In2Al2AsSb3 (space group Pmm2), neutral As-on-Sb antisite (AsSb) (site 1 of 2), 32-atom supercell, elemental reference states by DFT-PBE -> formation energy -0.36 eV